Simulation summary

At the WC level, orthorhombic RbNa5S6 [Amm2] (biaxially strained by -1.5% in the (010) plane) shows a conduction-band effective mass of 0.34 mₑ.

At the DFT-PBE level, Mg3ZnO4 [Cmmm] shows a conduction-band effective mass of 0.30 mₑ.

At the WC level, SnGeSi2O8 [Cmm2] shows a conduction-band effective mass of 0.30 mₑ.

At the DFT-PBEsol level, monoclinic HfZr2O6 [C2] (uniaxially strained by -2.4% along [100]) shows a conduction-band effective mass of 0.64 mₑ.

According to DFT-PBE, KLi2PS4 [I-42m] has a conduction-band effective mass of 0.66 mₑ.

According to DFT-PBE, rhombohedral SnSi7C8 [R3m] (uniaxially strained by -1% along [0001]) (remark: doubtful: the gap is so narrow that the bands may be inverted) has a conduction-band effective mass of 0.31 mₑ.

At the PBE+D3(BJ) level, trigonal palladium thiophosphate (Pd3P2S8) [P-3m1] (biaxially strained by -1.5% in the (0001) plane, cell otherwise fixed) shows a conduction-band effective mass of 1.12 mₑ.

At the DFT-PBEsol level, tetragonal PbSi9 [I-4] shows a conduction-band effective mass of 0.26 mₑ.

At the DFT-PBEsol level, HfZrTi2O8 [C222] (+0.8% uniaxial strain along [001]) shows a conduction-band effective mass of 0.74 mₑ.

In experiments on unstrained TiO2 (anatase, I41/amd), the electron mass is 1 m_e (smallest effective mass, slightly oxygen-deficient). At the LAK level, brookite titanium(IV) oxide [Pbca] (biaxially strained by +1% in the (001) plane) shows a conduction-band effective mass of 1.73 mₑ.

According to DFT-PBEsol, rhombohedral Pb3Ge2Te5 [R-3m] (biaxially strained by +2% in the (10-10) plane) (remark: doubtful: the gap is so narrow that the bands may be inverted) has a conduction-band effective mass of 0.11 mₑ.

At the DFT-r2SCAN level, trigonal GaAlN2 [P3m1] shows a conduction-band effective mass of 0.25 mₑ.